Computed values

We ran PBEsol on Na2La2Si3O10 (I4/mmm) and found that its electron effective mass m* is 0.43 m_0.